DFT results

BiAg$_2$NaBr$_6$ [R3, No. 146], calcium atom occupying a sodium lattice site, 1 in 4; WC; net spin magnetisation per cell: 1 μB; largest local spin magnetic moment μ$_{spin}$: 0.190 μB
AuRh$_2$Hf$_2$(101) surface [P4/mbm, No. 127], 10.3 Å film; r2SCAN meta-GGA; mean NN distance: 2.618 Å; slab thickness between the outermost nuclei: 9.445 Å; shortest interatomic distance: 2.457 Å
Al$_5$Ni$_4$Rh [P4/mmm, No. 123]; r2SCAN meta-GGA; formation energy from the elements: -0.77 eV/atom
Sb$_2$Te$_5$ [C2/m, No. 12]; SCAN+rVV10; formation energy from the elements: 0.05 eV/atom
MoWS$_2$Se$_2$ [P-6m2, No. 187], vanadium atom occupying a tungsten lattice site (next to 6 S), 1 in 6; SevenNet-l3i5 (machine-learned potential) (remark: doubtful: it includes the strain energy of another functional's geometry); energy of substitution: -0.17 eV
SnIrS$_4$ [C2/m, No. 12], ultrathin sheet, 1 layer; r2SCAN+D3(BJ); formation energy from the elements: -0.41 eV/atom
LiScRhSb [F-43m], Pd substituting for Rh, 1 in 8; HSE06 hybrid DFT (remark: doubtful: it includes the strain energy of another functional's geometry); energy of substitution: 1.41 eV
SnAg$_2$GeSi$_2$P$_6$ [P1, No. 1]; optPBE-vdW; density of states within about 0.4 eV of the Fermi energy: 0.138 states/eV per atom
AuInAs$_2$(010) surface [C2/m, No. 12], 7.4 Å film; optB86b-vdW; density of states within about 0.2 eV of the Fermi energy: 0.447 states/eV per atom
ScGe$_2$TaO$_8$ [I-4m2, No. 119], chlorine atom occupying an oxygen lattice site (site 1 of 2), 1 in 32; r2SCAN+D3(BJ); net spin magnetisation per cell: 1 μB; largest local spin magnetic moment μ$_{spin}$: 0.128 μB
CuNiSc(100) surface [Cmcm, No. 63], 3.9 Å film; PET-OMat-S (machine-learned potential); specific surface energy: 1.56 J m-2
Co$_3$MnB$_2$(110) surface [Fmm2, No. 42], 7.2 Å film; HSE06 hybrid DFT; calculated VBM–CBM gap: 0.00 eV
wurtzite zinc monosulfide [P6$_3$mc, No. 186], platinum atom occupying a zinc lattice site, 1 in 18; HSE06 hybrid DFT (remark: doubtful); calculated maximum gap around the Fermi energy: 1.294 eV; vs lab value: undoped ZnS (2H, P63mc): band gap 3.91 eV (2 K, gap at Gamma)
YBaF$_5$ [C2/c, No. 15], chlorine atom occupying a fluorine lattice site (2-fold site), 1 in 20; HSE12; calculated maximum gap around the Fermi energy: 8.940 eV; calculated E$_{LUMO}$ − E$_{HOMO}$: 8.940 eV
AuV$_6$ [R-3, No. 148]; DFT (PBEsol); volume per atom: 13.5 Å3/atom
calcium dichloride, thin film exposing the (101) face, about 14 Å thick, with I for the outermost Cl; HSE06 hybrid DFT; electron affinity χ: 2.21 eV